DFT results

## InAlSb2 in C222, same cell size and shape as InGaSb2
r²SCAN results
average DOS within approximately ±0.2 eV of the Fermi level: 0.352 states/eV per atom
⟨v_F⟩: 10.59 10⁵ m/s